DFT results

crystal	case	functional	remark	result
bare Ru(0001) slab	reaction Ru(EtCp)2 → C14H17Ru* + H* (by C-H scission; Ru(EtCp)2 = bis(ethylcyclopentadienyl)ruthenium) at a full inhibitor layer of butylamine (bound by BuNH2 → C4H10N* + ½ H2; 2.5 per nm²), 1.57 nm² cell	r2SCAN+rVV10	an unconfirmed saddle	interatomic distance between the reacting carbon and hydrogen atoms at the transition state 1.48 Å; interatomic distance between the reacting hydrogen and ruthenium atoms at the transition state 1.75 Å; interatomic distance between the reacting carbon and ruthenium atoms at the transition state 2.24 Å
bare W(110) slab	reaction Hf(NMe2)4 → C8H23HfN4* + H* (by C-H scission; Hf(NMe2)4 = tetrakis(dimethylamido)hafnium) at a full inhibitor layer of ethanethiol (bound by EtSH → C2H5S* + ½ H2; 6.1 per nm²), less one molecule per cell,, 1.48 nm² cell	r2SCAN+rVV10	the inhibitors move aside, over an unknown barrier	interatomic distance between the reacting carbon and hydrogen atoms at the transition state 1.60 Å; interatomic distance between the reacting hydrogen and tungsten atoms at the transition state 1.85 Å; interatomic distance between the reacting carbon and tungsten atoms at the transition state 2.57 Å